At the DFT (r2SCAN) level, LiReN2 (space group P6_3/mmc, No. 194) shows a density of 10.04 g/cm³ and a cohesive energy of 5.34 eV/atom.
According to DFT (r2SCAN), Cs2CdTcBr6 (space group Fm-3m, No. 225) has a density of 4.66 g/cm³, an energy above competing phases of 129 meV/atom and a cohesive energy of 2.91 eV/atom.
According to r²SCAN+U, CuFeI4 (space group I-4, No. 82) has a density of 4.63 g/cm³ and an energy above competing phases of 24 meV/atom.
At the DFT (PBE) level, Cs4Ag3F12 (space group Im-3, No. 204) shows a density of 4.46 g/cm³, an energy above competing phases of -19 meV/atom, a cohesive energy of 3.19 eV/atom and a states at Fermi level of 0.50 per eV per atom.
According to DFT (PBE), PrFe2B6 (space group Pmma) has a density of 6.18 g/cm³, an energy above competing phases of 63 meV/atom and a states at Fermi level of 0.35 per eV per atom.
At the r²SCAN+D4 level, CH3NH3Br2 (space group P-1, No. 2) shows a density of 2.29 g/cm³ and an energy above competing phases of 73 meV/atom.
At the DFT (r2SCAN) level, Pd3Zn4 (space group C2/m, No. 12) shows a density of 9.84 g/cm³, an energy above competing phases of 39 meV/atom, a cohesive energy of 3.09 eV/atom and a states at Fermi level of 0.25 per eV per atom.
At the DFT (PBE) level, Ta3Ir2Be7 (space group R-3m) shows a density of 11.45 g/cm³, an energy above competing phases of 149 meV/atom, a cohesive energy of 5.69 eV/atom and a states at Fermi level of 0.54 per eV per atom.
At the DFT (r2SCAN) level, EuAgBi (space group P6_3/mmc, No. 194) shows a density of 9.07 g/cm³, an energy above competing phases of 11 meV/atom, a cohesive energy of 3.13 eV/atom and a states at Fermi level of 0.13 per eV per atom.
At the DFT (r2SCAN) level, Tm2O3 (space group Pmn21) shows a density of 9.60 g/cm³. In experiments on Tm2O3 (cubic, Ia-3), the density is 8.77 g/cm³.
According to DFT (r2SCAN), MoMn3B4 (space group Imm2, No. 44) has a density of 7.02 g/cm³, an energy above competing phases of 26 meV/atom, a cohesive energy of 5.47 eV/atom and a states at Fermi level of 0.34 per eV per atom.
At the r²SCAN+rVV10 level, CsCuO (space group Cmcm, No. 63) shows a density of 4.67 g/cm³, an energy above competing phases of -48 meV/atom and a cohesive energy of 3.68 eV/atom.
At the DFT (r2SCAN) level, C14 MoBe2 shows a density of 6.09 g/cm³, an energy above competing phases of -108 meV/atom, a cohesive energy of 4.74 eV/atom and a states at Fermi level of 0.32 per eV per atom. When it is measured, the density is 6.058 g/cm³ (X-ray density).
According to r²SCAN+rVV10, Cs2Cr3S4 (space group Cm, No. 8) has a density of 3.85 g/cm³, an energy above competing phases of -16 meV/atom and a cohesive energy of 3.91 eV/atom.
According to DFT (PBE), lithium manganate(V) (space group Pmn2_1, No. 31) has a density of 2.71 g/cm³, an energy above competing phases of -81 meV/atom and a cohesive energy of 4.59 eV/atom.
According to r²SCAN+U+rVV10, ferrous chloride (space group Pnnm, No. 58) has a density of 3.40 g/cm³ and an energy above competing phases of 13 meV/atom. Experimentally, FeCl2 (CdCl2 type, R-3m) has a density of 3.16 g/cm³ (artificial material).
At the DFT (r2SCAN) level, K2MnVO4 (space group I-4) shows a density of 3.28 g/cm³ and a cohesive energy of 4.81 eV/atom.
According to DFT (r2SCAN), Cs2LaReO6 (space group Fm-3m, No. 225) has a density of 6.92 g/cm³, an energy above competing phases of 59 meV/atom and a cohesive energy of 5.35 eV/atom.
At the r²SCAN+U level, LiMnCl3 (space group P6_322, No. 182) shows a density of 2.82 g/cm³.
According to r²SCAN+rVV10, CsRh3S4 (space group P6/mmm, No. 191) has a density of 4.86 g/cm³, an energy above competing phases of 146 meV/atom, a cohesive energy of 4.43 eV/atom and a states at Fermi level of 0.33 per eV per atom.
At the DFT (r2SCAN) level, wurtzite indium phosphide shows a density of 4.70 g/cm³ and an energy above competing phases of -279 meV/atom. In experiments on InP (cubic, F-43m), the density is 4.79 g/cm³.
At the DFT (r2SCAN) level, niccolite (nickel arsenide) shows a density of 7.87 g/cm³, a cohesive energy of 4.05 eV/atom and a states at Fermi level of 0.46 per eV per atom. Experiment gives NiAs (P63/mmc) a density of 7.7 g/cm³ (nickeline).
According to r²SCAN+U+rVV10, Na7Fe2O2Cl9 (space group Immm, No. 71) has a density of 2.65 g/cm³ and an energy above competing phases of 59 meV/atom.
At the DFT (r2SCAN) level, Cs2HfF6 (space group P-3m1) shows a density of 5.27 g/cm³, an energy above competing phases of -43 meV/atom and a cohesive energy of 5.16 eV/atom.